Calculated properties

Within HISS, a threefold-coordinated Si defect (bonded to three Si) to which Cl is added, near the interface of HfSiO<sub>4</sub> on (001)-oriented Si (top interface HfSiO<sub>4</sub>/Si(001), no. 1, 0.7 Å on the Si side) (remark: one site in one model; the site was built around H, so may be tight; a lower structure may be missing; not checked against measurements) is found to have a binding energy of Cl relative to a free Cl atom (positive if bound), charge state 0 before and after binding of 3.41 eV, an E<sub>bind</sub> (isolated Cl atom reference, E<sub>F</sub> = E<sub>VBM</sub>(Si), > 0 if bound) of 3.16 eV, an energy required to remove Cl as a free atom with E<sub>F</sub> at the center of the Si bandgap of 3.41 eV and a dissociation energy to release a free Cl atom with the Fermi level at the CBM of Si (positive if bound) of 3.29 eV. The reaction Si(SiH3)4(g) → Si(SiH3)3* + SiH3* (dissociative adsorption; the two halves go to facing atoms of two dimer rows) at whichever two nearby dimer atoms give the lowest path (bare Ge and bare Ge) on clean germanium (001) surface with a 2×1 reconstruction (2.56 nm² simulation cell) was studied in rev-vdW-DF2//r²SCAN+rVV10 (remark: r2SCAN+rVV10 missed its lab check on barriers), where its activation energy with respect to the adsorbed reactant equals 0.72 eV, its apparent barrier referenced to separated reactants equals -0.02 eV, its reverse activation energy equals 1.66 eV and its energetic span δE, max(E<sub>j</sub> − E<sub>i</sub>) with state j after state i equals 0.72 eV. Within r²SCAN+rVV10, Ti(OiPr)4 adsorbed on bare In0.5Ga0.5As(110) (molecularly adsorbed at 0.51 per nm²) (remark: the alloy is an ordered stand-in) is found to have a substrate deformation energy E<sub>def</sub>,sub of 0.34 eV, a ΔE<sub>def</sub> of the adsorbate of 0.56 eV, an adsorbate-surface interaction energy E<sub>int</sub> at the adsorbed geometry of -2.73 eV and a dispersion component of the adsorption energy from the nonlocal correlation functional of -0.83 eV. the transfer of one hydrogen atom from (CH<sub>3</sub>)<sub>3</sub>CNH<sub>2</sub>* to the surface, leaving CH<sub>3</sub>C(CH<sub>2</sub>)(CH<sub>3</sub>)NH<sub>2</sub>*, on Ir(111) initially covered with 1.9 EtCp groups/nm² (periodic surface cell of 1.61 square nanometres) was studied in harmonic transition-state theory on rev-vdW-DF2 (remark: this method missed its lab check on clean surfaces' barriers; any barrier to entering the layer is left out; may be too fast, as any rise to the separated fragments isn't counted), where its base-10 logarithm of the reaction probability per incident gas molecule at 300 °C, if not blocked by the layer equals -1.4. Within r2SCAN, C interstitial near the 4H-SiC(11-20)/nitrided SiO<sub>2</sub> interface (0.1 Å inside amorphous SiO<sub>2</sub> from interface 2, 1×H + 1×N + 1×Si bonding in charge state +2, 1×O + 2×Si in charge state -2) (remark: one site in one model; one charge is only metastable; the defect moves or rebonds away from this site; the same calculation in HSE06 missed its lab check) is found to have a thermodynamic charge-state transition energy (+2/+1) measured from the valence band top of 4H-SiC of -0.24 eV and a thermodynamic charge-state transition energy (+1/0) measured from the valence band top of 4H-SiC of -0.08 eV. Within B2GP-PLYP-D3(BJ)//ωB97X-D3(BJ), the gas-phase dissociative ionization e⁻ + NiH(iPr-amd) → Ni(iPr-amd) + H⁺ + 2 e⁻ (iPr-amd: N,N'-diisopropylacetamidinato) (remark: not checked against measurements) is found to have a thermochemical threshold E<sub>th</sub>(0 K) of 15.63 eV. Within PBEsol ΔSCF on r²SCAN+rVV10 geometries, a C atom (in C5HF6O2, which has no bond to the surface; bonded to 3 F and C; one of 2 alike) of reacted hexafluoroacetylacetone (enol) (split into C5HF6O2 (with no bond to the surface) and H (on N)) on amorphous Si<sub>2</sub>N<sub>2</sub>O with surface densities of 1.7 NH<sub>2</sub>, 3.4 OH and 3.4 NH per nm² (adsorbed at a surface density of 0.85 × 10¹⁴ per cm²) (remark: not checked against measurements; one small patch, and a learned potential made the glass; the surface is metastable, as it has a lower form; other products may be lower) is found to have a core-level C 1s binding-energy shift relative to C bonded to 3 F and C in gaseous Hhfac, a mean over 2 such atoms of -2.40 eV. Within B2GP-PLYP-D3(BJ)//ωB97X-D3(BJ), the gas-phase dissociative ionization e⁻ + GaMe3(py) → GaMe2(py) + CH3⁺ + 2 e⁻ (py: pyridine) (remark: not checked against measurements) is found to have a thermochemical threshold E<sub>th</sub>(0 K) of 12.90 eV.